r²SCAN run on LiAgTaNbO6 (R3) finished: maximum phonon frequency at Γ (simulation cell) = 902.1 cm⁻¹, enthalpy of mixing ΔH_mix from the R3 end members LiAgTa2O6 and LiAgNb2O6 = 1.959 meV per atom
PET-OMat-S (machine-learned potential) run on AgCuAlIn3 (I2_12_12_1) finished: maximum phonon frequency at Γ (simulation cell) = 200.8 cm⁻¹, enthalpy of mixing ΔH_mix from the P4/mmm end members AgCuIn4 and AgCuAl4 = 44.01 meV per atom
GGA-PBEsol run on GePb3SiC4Sn (P1) finished: maximum phonon frequency at Γ (simulation cell) = 700.8 cm⁻¹, enthalpy of mixing ΔH_mix from the I-4 end members GeSi4C4Sn and GePb4C4Sn = 12.68 meV per atom
GGA-PBEsol run on Pd2Cl5F3 (Cm) finished: maximum phonon frequency at Γ (simulation cell) = 606.9 cm⁻¹, enthalpy of mixing ΔH_mix from the I41md end members PdF4 and PdCl4 = -8.803 meV per atom
HSE run on ordered Ga2Te0.5Se2.5 (P1) finished: maximum phonon frequency at Γ (simulation cell) = 278.0 cm⁻¹, enthalpy of mixing ΔH_mix from the Cc end members Ga2Se3 and Ga2Te3 = 13.90 meV per atom
PET-OMat-S (machine-learned potential) run on CdSbAs (R3m) finished: maximum phonon frequency at Γ (simulation cell) = 160.1 cm⁻¹
DFT-LDA run on SnGe3O6 (R3) finished: maximum phonon frequency at Γ (simulation cell) = 644.8 cm⁻¹, enthalpy of mixing ΔH_mix from the R-3 end members Sn2O3 and Ge2O3 = 73.81 meV per atom
rVV10 run on Sn6SiS6O2 (Imm2) finished: maximum phonon frequency at Γ (simulation cell) = 825.8 cm⁻¹
r2SCAN+D3(BJ) run on MgZn2Cl6 (C2/m) finished: maximum phonon frequency at Γ (simulation cell) = 338.7 cm⁻¹
PET-MAD-S 1.6+D3(BJ) (machine-learned potential) run on AlGaTeSe2 (Cm) finished: maximum phonon frequency at Γ (simulation cell) = 347.5 cm⁻¹
HSE run on AgVO3 (silver vanadium trioxide) (R-3) finished: maximum phonon frequency at Γ (simulation cell) = 848.4 cm⁻¹
DFT-LDA run on SbTeS (P-1) finished: maximum phonon frequency at Γ (simulation cell) = 307.3 cm⁻¹
HSE run on Ba4YLu3O10 (C2) finished: maximum phonon frequency at Γ (simulation cell) = 653.2 cm⁻¹, enthalpy of mixing ΔH_mix from the Ima2 end members Ba2Lu2O5 and Ba2Y2O5 = -1.654 meV per atom
r2SCAN+D4 run on NaH2N (Pmmn) finished: maximum phonon frequency at Γ (simulation cell) = 3455 cm⁻¹
r2SCAN+D3(BJ) run on Fr2CuAgTiTe4 (C222) finished: maximum phonon frequency at Γ (simulation cell) = 285.7 cm⁻¹
PBE0 run on CsLiZnS2 (I-4m2) finished: maximum phonon frequency at Γ (simulation cell) = 428.7 cm⁻¹
PET-OMat-S (machine-learned potential) run on CaMg3La2 (P4/mmm) finished: maximum phonon frequency at Γ (simulation cell) = 198.4 cm⁻¹
r2SCAN+D3(BJ) run on Sn7GeAs8Se8 (P2) finished: maximum phonon frequency at Γ (simulation cell) = 286.9 cm⁻¹, enthalpy of mixing ΔH_mix from the Pnna end members GeAsSe and SnAsSe = 3.515 meV per atom
MACE-MPA-0 (machine-learned potential) run on CuAl2-type Zr2Fe finished: maximum phonon frequency at Γ (simulation cell) = 233.9 cm⁻¹
PET-OMat-S+D3(BJ) (machine-learned potential) run on ordered Sc0.75Al0.25N (Amm2) finished: maximum phonon frequency at Γ (simulation cell) = 703.6 cm⁻¹
r²SCAN run on Tl2PtBr5Cl (I4mm) finished: maximum phonon frequency at Γ (simulation cell) = 311.4 cm⁻¹
GGA-PBEsol run on In2Al2P3As (Cmm2) finished: maximum phonon frequency at Γ (simulation cell) = 405.7 cm⁻¹
HSE run on ordered BeHg2Te2.5Se0.5 (Cm) finished: maximum phonon frequency at Γ (simulation cell) = 468.1 cm⁻¹, enthalpy of mixing ΔH_mix from the Cmc21 end members BeHg2Te3 and BeHg2Se3 = 2.771 meV per atom
PET-MAD-S 1.6 (machine-learned potential) run on TaV2Pd2 (Fmmm) finished: maximum phonon frequency at Γ (simulation cell) = 253.6 cm⁻¹, enthalpy of mixing ΔH_mix from the I4/mmm end members Ta3Pd2 and V3Pd2 = 53.99 meV per atom